Formula & Space group & Theory & zz component of the Ta electric-field-gradient tensor in its principal axis system [×10²¹ V/m²] & (V$_{xx}$ − V$_{yy}$)/V$_{zz}$ at the Ta site & abs(C$_Q$) for Ta [MHz] & Highest NQR transition frequency for Ta [MHz] \\
\hline
TaMo$_3$Ga$_2$C$_2$ (tantalum molybdenum gallium carbide) & P3m1, trigonal & r²SCAN & 10.6 & 0.00 & 813 & 174 \\